compound	symmetry	system	theory	remark	result
amorphous SiO2 with 4.1 OH per nm²	-	O atom (in a molecule with no bond to the surface; bonded to C; one of 3 alike) of intact adsorbed tricarbonyl(1,3-cyclohexadiene)ruthenium, coverage 0.69 per nm²	r²SCAN+rVV10	one small patch, and a learned potential made the glass; the surface is metastable, as it has a lower form	bond length O-C 1.14 Å; height above the adsorbate-free surface's top heavy atom -2.9 Å
gaseous Ge(vinyl)2	-	name: divinylgermanium	ωB97M-V//ωB97X-D3(BJ)	-	ground-state spin multiplicity 1
F occupying the oxygen site in amorphous 2:2:1 In-Ga-Zn oxide	-	on a threefold O site with In neighbors at 2.05, 2.13 and 2.16 Å in the pristine host, Fermi energy at the conduction band edge, with respect to ½F₂ and ½O₂	HSE	a learned potential made the glass; not checked against measurements; one site in one model	formation energy (charge +1) -0.86 eV; formation energy (charge -1) -0.29 eV
Zn(N(CH3)2)(C2H5) adsorbed on Mo(110)	-	-	optB88-vdW//rev-vdW-DF2	the same calculation in rev-vdW-DF2 missed its lab check	adsorption energy (negative if bound) -2.76 eV; formation energy (against Zn(s), CH4(g), NH3(g) and H2(g)) 1.65 eV
amorphous Si3N4 with 4.3 NH2 and 4.3 NH per nm²	-	reaction N-H* + Hf(NMe2)4 → N-Hf(NMe2)3* + HNMe2 (Hf(NMe2)4 = tetrakis(dimethylamido)hafnium) at a full inhibitor layer of benzotriazole (bound by benzotriazole + NH2* → C6H4N3* + NH3; 3.4 per nm²), less one molecule per cell,, 1.16 nm² cell, gas at 10 Pa	transition-state theory on ωB97M-V//r²SCAN+rVV10	not checked against measurements; its edge-sharing tetrahedra may be unusually reactive; one patch of a glass that a learned potential made; the slab has a lower form; with estimated vibrations	Arrhenius activation energy of the reaction from the adsorbed state (250 °C) 1.44 eV; log10 of the rate constant of the reaction from the adsorbed state in s⁻¹ (250 °C) -5.4; log10 of the reverse rate constant in s⁻¹ (250 °C) 11.1; log10 of the reaction probability per collision (250 °C) -13.5
rutile TiO2 with 1 Al for Ti and 1 V for Ti in 8 formula units	-	lowest arrangement found, stress-free, space group P1	r²SCAN+rVV10	not checked against measurements	largest displacement of O from its ideal site 0.10 Å
C	Fd3̄m	substitutional germanium dopant next to a lattice vacancy (Ge(C)–Vac(C)), total magnetization (μB): 1 for q = +1, 2 for q = 0	HISS	such values missed their lab check	emission width at 0 K (electron capture at charge +1) 0.17 eV; emission width at 0 K (hole capture at charge 0) 0.15 eV
one Ar atom on free-standing monolayer h-BN with a triangular nine-atom hole (six B and three N) whose 9 rim atoms each carry one H	-	at the transition state for passing through	r²SCAN+rVV10	-	harmonic wavenumber of the guest with the sheet held still (highest mode) 129 cm-1